DFT results

Sc5InN6 (P2/m), (001) biaxial strain, ε = +1.6% / PBEsol / longest distance from N to its first shell of neighbours 2.343 Å / strain normal to the (001) plane -0.761 %
Ti2N2O (Cmc2_1), (100) biaxial strain, ε = -1% / r²SCAN / longest distance from N to its first shell of neighbours 1.917 Å
GeSi2N4 (Imma) / PBE / longest distance from N to its first shell of neighbours 1.993 Å
GaAlNP (Pmm2), -1% biaxial strain in the (010) plane / PBE / longest distance from N to its first shell of neighbours 2.089 Å
HfTiN (Pmn2_1), uniaxial [010] strain of -1.6% / r²SCAN / longest distance from N to its first shell of neighbours 2.216 Å / mean transverse strain 0.753 %
beta-TaNO, (010) biaxial strain, ε = -0.8% / LDA / longest distance from N to its first shell of neighbours 2.124 Å / strain normal to the (010) plane 0.583 %
In4GaAlN6 (Cm), uniaxial [001] strain of +2% / PBEsol / longest distance from N to its first shell of neighbours 2.182 Å / mean transverse strain -0.650 %
Ta2W2MoN5 (C2), at p = 8 GPa / PBEsol / longest distance from N to its first shell of neighbours 2.203 Å / change in volume -1.988 %
Ti2Mo2CN (Imm2), -1.6% biaxial strain in the (100) plane / PBEsol / longest distance from N to its first shell of neighbours 2.109 Å / strain normal to the (100) plane 0.947 %
Pb2SiN2Cl2 (C2/m), at p = 6 GPa / rVV10 / longest distance from N to its first shell of neighbours 1.668 Å / change in volume -15.83 %
Hf3Zr3CN5 (Cm), uniaxial [100] strain of +2% / PBE / longest distance from N to its first shell of neighbours 2.374 Å / mean transverse strain -0.481 %
Zr5TiN6 (C2/m), uniaxial [001] strain of +1.5% / PBEsol / longest distance from N to its first shell of neighbours 2.335 Å / mean transverse strain -0.405 %
Ti2NbVN4 (Pmmm) / r²SCAN / longest distance from N to its first shell of neighbours 2.176 Å
Ti3HfCN3 (Amm2), (100) biaxial strain, ε = +0.75% / PBE / longest distance from N to its first shell of neighbours 2.248 Å / strain normal to the (100) plane -0.442 %
Hf5ZrN6 (P2/m), -1% uniaxial strain along [010] / r²SCAN / longest distance from N to its first shell of neighbours 2.317 Å / mean transverse strain 0.288 %
InGa2Al3N6 (Cm), at 8 GPa / PBE / longest distance from N to its first shell of neighbours 2.106 Å / change in volume -4.183 %